Calculated properties

| Compound | Space group | System | Functional | Remark | Result |
|---|---|---|---|---|---|
| nickel monohydride (NiH) | Fm-3m, #225 | (001)-oriented surface, film thickness 9.3 Å | PBEsol | - | workfunction 5.0 eV |
| LuSc5Ta2O14 | C2, #5 | - | WC | doubtful | average electron effective mass 2.07 m₀ |